DFT results

Calculations on an Al–C defect pair (Al_{B}–C_{B}) in h-BN (at the measured lattice, charge +1) with DFT (r2SCAN) (remark: such values missed their lab check, which had only other elements) yield an initial-state ΔBE(B 1s) vs. defect-free crystal (single atom at r = 2.2 Å from defect center) of 1.23 eV, an initial-state ΔBE(B 1s) vs. defect-free crystal (single atom at r = 2.3 Å from defect center) of 0.99 eV, an initial-state ΔBE(B 1s) vs. defect-free crystal (single atom at r = 2.8 Å from defect center) of 1.45 eV, an initial-state ΔBE(B 1s) vs. defect-free crystal (single atom at r = 3.3 Å from defect center) of 1.24 eV, a mean initial-state B 1s binding energy shift from the pristine crystal for 2 atoms at 3.4 Å from the defect centre, 3rd highest in value of 3 inequivalent sets there of 0.40 eV and an initial-state B 1s core-level shift (ΔBE) from pristine bulk for one atom in the shell 3.4 Å from the defect center, ranked 2nd of the shell's 3 site classes by decreasing value of 1.29 eV.